First-principles data

r2SCAN meta-GGA gives an H atom (neighbours Zn at 1.67 Å (which has 3 O), In at 2.22 Å (4 O); nearest O at 2.82 and 2.96 Å) at an O vacancy holding one H (charge 0; as H on metal; the missing O was bonded to 2 In and 1 Zn; nearest metals Zn at 2.0 Å, In at 2.1 Å, In at 2.6 Å, Zn at 2.8 Å and Zn at 3.0 Å) in a-InZnO (In:Zn = 1:5) (remark: a learned potential made the glass; it may ionize in a larger cell; this form is never the stable one in HSE06) an atomic s spin population ρs in the PAW sphere of 0.034 electrons.
harmonic transition-state theory on r2SCAN+rVV10//rev-vdW-DF2 predicts that the reaction Si2H6* → SiH3SiH2* + H* on Si-terminated tetragonal MoSi2(112) precovered with 3.6 (Cp) per nm² (1.65 nm² of surface per periodic cell) (remark: the same calculation in rev-vdW-DF2 missed its lab check on clean surfaces' barriers; the layer rearranges into a higher form than its reference, and a lower one may exist; the search may have missed a lower arrangement of the layer) has a log10(k1/s⁻¹), forward step, T = 200 °C of -0.8, a log10(k1/s⁻¹), forward step, T = 300 °C of 1.3, a log10(k1/s⁻¹), forward step, T = 400 °C of 2.7, a 300 °C reverse rate constant per site at unit coverages, log10(k/s⁻¹) of 3.0 and a log10(reaction probability per collision from the gas) at 300 °C, site blocking by the layer ignored of -11.4.